DFT results

We ran PBEsol on Mo substituting for Ti in geikielite (MgTiO3) (R-3) (1 in 8) (remark: doubtful: the result may have an error that comes from the set-up or the analysis) and found that its maximum site-projected spin moment is 0.974 μB.
We ran HSEsol on the (11-20) surface plane of potassium chromite (P6_3/mmc, no. 194) (6.1 Å thick) (remark: not the ground state) and found that its maximum site-projected spin moment is 2.615 μB.
When the (11-20) surface plane of RbCrSe2 (R-3m, no. 166) (5.7 Å thick) is calculated with r2SCAN+rVV10, the maximum site-projected spin moment is 3.248 μB.
When the (110) surface plane of Mg2Cr2O7 (C2/m, no. 12) (14.8 Å thick) is calculated with LDA, the maximum site-projected spin moment is 1.690 μB.